the intermetallic Sr₂PdAl (112̄0) surface (space group R3m) (13.1 Å film) was studied in HSE06, where its work function Φ equals 2.8 eV.

Within r2SCAN+SOC, the (100) surface of Sc2RuZn4 (space group P4/nmm) (13.4 Å film) is found to have a work function Φ of 4.1 eV.